DFT results

Q: What does rev-vdW-DF2 give for CH3(ads) on CO-precovered Ru(0001) with a CO areal density of 5.9 × 10^14 cm⁻² (slab area 1.02 × 10⁻¹⁴ cm² per cell)?
A: The nearest-neighbour C_ads–Ru_surf distance is 2.29 Å and the C–H bond length in the adsorbate is 1.12 Å.